| formula | system | method | remark | binding energy per atom against isolated adatoms (positive if bound) [eV] | energy to detach one atom as an isolated adatom [eV] |
|---|---|---|---|---|---|
| a 6-atom Sn cluster on bare Si(100), with buckled dimers (p(2×2)) | lowest form found, unreacted with the surface | rev-vdW-DF2 | the same calculation in r2SCAN+rVV10 missed its lab check; may include a change of the surface itself; a larger cell may hold a lower, longer shape; the flat form isn't level | 0.32 | -0.06 |